First-principles data

Within PET-OMat-S (machine-learned potential), SrFeB (P4/nmm) is found to have a ΔEf of -0.17 eV/atom.
A neutral germanium monovacancy (VGe) (next to 2 Ge, 1 Ir and 5 Pt) in IrPt3Ge4 (Pm) (32-atom cell) was studied in PBEsol, where its near-Fermi-level density of states (DOS, window half-width ≈ 0.4 eV) equals 0.289 states/eV per atom.
TiGa (001) (I41/amd) (9.6 Å film) was studied in PBEsol, where its surface energy per unit area equals 1.59 J m⁻².
Nitrogen substituting for carbon (NC) (site 2 of 2) in Zr5NbC6 (C2/m) (1 in 18) was studied in rev-vdW-DF2 (remark: doubtful: it includes the strain energy of another functional's geometry), where its substitutional energy equals -2.06 eV.
Within PBEsol, a neutral selenium-on-tellurium antisite defect (SeTe) (next to 3 Cd and 1 Zn) in Cd3ZnSeTe3 (Pm) (32-atom cell) is found to have an average outward relaxation of the first-neighbor shell around the defect of -0.135 Å and a largest displacement of a host atom of 0.140 Å.
PtCuTe4 (P2/m) was studied in r2SCAN, where its near-Fermi-level density of states (DOS, window half-width ≈ 0.4 eV) equals 0.472 states/eV per atom.
Y3MnAl3Ge2 (P-62m) was studied in HSE06 (remark: not the ground state; doubtful: it includes the strain energy of another functional's geometry), where its ΔEf equals -0.68 eV/atom.
A neutral Ga-on-Ge antisite in YGaGe (P3m1) (24-atom cell) was studied in LAK, where its near-Fermi-level density of states (DOS, window half-width ≈ 0.4 eV) equals 0.183 states/eV per atom.